Si(111) slab bearing a single chemisorbed OH on every top-layer atom, band of the torsion of OH bonded to Si (mixed with the motion of the slab's own bonds; 5 modes per cell) at the reacting site before the step O-H* + HfCl4 → O-HfCl3* + HCl, slab model with a cell area of 1.2 nm² by r²SCAN+rVV10 (remark: an idealized termination; less sure, as it couples to atoms that were held) -> harmonic wavenumber of the band's lowest mode 313 cm-1, harmonic wavenumber of the band's highest mode 336 cm-1
α-cristobalite SiO2(101) with 4.9 NH2 per nm², band of the Si-N stretch of NH2 bonded to Si (mixed with the motion of the slab's own bonds; 4 modes per cell) at the reacting site after the step N-H* + HfCl4 → N-HfCl3* + HCl, 1.6 nm² cell by r²SCAN+rVV10 (remark: such values missed their lab check in r2SCAN+rVV10; one of several forms of this termination; the product may have lower forms) -> harmonic wavenumber of the band's lowest mode 869 cm-1, harmonic wavenumber of the band's highest mode 904 cm-1, harmonic wavenumber (as seen by a field normal to the surface) 895 cm-1, harmonic wavenumber (as seen by a field parallel to the surface) 882 cm-1
a-HfO2 (6.7 OH/nm²), band of the antisymmetric deformation of CH3 bonded to Si (6 modes per cell) at the reacting site after the step O-H* + SiMe3(NMe2) → O-SiMe3* + HNMe2, slab model with a cell area of 1.2 nm² by r²SCAN+rVV10 (remark: such values missed their lab check in r2SCAN+rVV10; one small patch, and a learned potential made the glass; the product may have lower forms) -> harmonic wavenumber of the band's lowest mode 1435 cm-1, harmonic wavenumber of the band's highest mode 1465 cm-1
Ge(100)-(2×1) with coadsorbed SH and H (one pair per dimer, all SH along one edge of the dimer row), band of the Ge-S stretch of SH bonded to Ge (2 modes per cell) at the reacting site before the step S-H* + HfCl4 → S-HfCl3* + HCl, slab model with a cell area of 1.3 nm² by r²SCAN+rVV10 -> harmonic wavenumber of the band's lowest mode 358 cm-1, harmonic wavenumber of the band's highest mode 379 cm-1, harmonic wavenumber (as seen by a field normal to the surface) 372 cm-1, harmonic wavenumber (as seen by a field parallel to the surface) 378 cm-1